{"compound": "ceria (CeO2)", "system": "Al_i defect", "method": "DFT (r2SCAN)", "Q_Bader(Al), q = +3 [e]": 2.55}
{"compound": "Mo (110), bare", "system": "H2 adsorbed on a full inhibitor layer of (dimethylamino)trimethylsilane (bound by SiMe3(NMe2) → SiC5H14N* + ½ H2; 2.0 per nm²), 1.54 nm² supercell", "method": "r²SCAN+rVV10", "remark": "this method missed its lab check on layers' densities and losses", "adsorption energy of the intact molecule, negative when bound [eV]": -0.23}
{"compound": "gas-phase dissociation InCl2(NEtMe)⁻ → InCl2⁻ + NEtMe", "method": "ωB97M-V//ωB97X-D3(BJ)", "remark": "not checked against measurements", "D(0 K) [eV]": 0.85}
{"compound": "F⁻ formation from gaseous RuF(NH2) by electron-induced ion-pair dissociation, leaving Ru(NH2)⁺", "method": "B2GP-PLYP-D3(BJ)//ωB97X-D3(BJ)", "remark": "not checked against measurements", "thermochemical reaction threshold ΔE(0 K) [eV]": 8.89}
{"compound": "the aqueous cleavage of the Si-N bond of Si(NH2)F2-NHSiH3 (a cluster model of silicon nitride) by HF2⁻", "system": "3 further explicit waters, etchant at 1 mol/L, associative path", "method": "ωB97M-V/SMD//B3LYP-D4", "remark": "this method missed its lab check; the change with temperature is unreliable; ωB97M-V's Si-N barriers are far below those from measured etch rates", "effective activation Gibbs energy at 80 °C (maximum rise above the lowest preceding minimum, reactants included) [kJ mol⁻¹]": 40.7, "log10(k_Eyring/s⁻¹) per bond at 80 °C with 1 mol/L etchant": 6.9}
{"compound": "an isolated pair of neutral Se and Lu atoms", "system": "lowest electronic state found, spin-unrestricted", "method": "scalar-relativistic r²SCAN", "⟨S²⟩(R = 1.4 Å)": 0.75, "⟨S²⟩(R = 1.5 Å)": 0.76, "⟨S²⟩(R = 1.6 Å)": 0.76, "⟨S²⟩(R = 1.8 Å)": 0.75, "⟨S²⟩(R = 2 Å)": 0.75, "⟨S²⟩(R = 2.2 Å)": 0.75}
{"compound": "InGaZnO4 in the amorphous state", "system": "In atom (neighbours O at 2.08, 2.11, 2.20, 2.24, 2.25 and 2.41 Å; nearest metal Zn at 2.99 Å; 4.59 Å from the defect) at an O vacancy (charge +1; the missing O was bonded to 2 Ga and 1 Zn; nearest metals Ga at 1.7 Å, Zn at 1.9 Å, In at 2.8 Å, Ga at 2.8 Å and In at 3.4 Å)", "method": "DFT (r2SCAN)", "remark": "not checked against measurements; a learned potential made the glass; this method's Ga and In couplings were 30 to 70% too small in two measured radicals; the isotropic part lacks core polarization; this form is never the stable one in HSE06", "isotropic ¹¹⁵In HFCC [MHz]": 120, "principal hyperfine parameter A_ii of ¹¹⁵In (smallest in magnitude) [MHz]": 117, "middle eigenvalue of the In-115 hyperfine matrix (ordered by magnitude) [MHz]": 117, "¹¹⁵In HFCC (largest-magnitude principal component) [MHz]": 124}
{"compound": "Cu (111), bare", "system": "inhibitor layer of octylphosphonic acid (bound by OctPO3H2 → PC8H18O3* + ½ H2), 1.48 nm² supercell", "method": "r²SCAN+rVV10", "remark": "this method missed its lab check on layers' densities and losses", "ΔE per molecule added, θ = 0 → 0.7 nm⁻² [eV]": -1.92, "ΔE per molecule added, θ = 0.7 → 1.3 nm⁻² [eV]": -2.58, "ΔE per molecule added, θ = 1.3 → 2 nm⁻² [eV]": -1.80, "ΔE per molecule added, θ = 2 → 2.7 nm⁻² [eV]": -1.74, "ΔE per molecule added, θ = 2.7 → 3.4 nm⁻² [eV]": -2.29, "ΔE per molecule added, θ = 3.4 → 4 nm⁻² [eV]": -2.89}